Q: What does r²SCAN give for a 2D slab of MoTe₂?
A: The unit cell dimension a is 3.486 angstrom, the b lattice parameter is 6.343 angstrom, the average nearest-neighbor distance is 2.739 angstrom, the thickness excluding van der Waals radii is 4.102 angstrom, the minimum first-shell distance around Te is 2.696 angstrom and the longest Te bond length in the first coordination shell is 2.836 angstrom.

Q: What does GGA-PBEsol give for tetragonal Ti₆MoNb [P4/mmm]?
A: The lowest zone-center optical phonon frequency (negative if imaginary) is -48.15 cm⁻¹.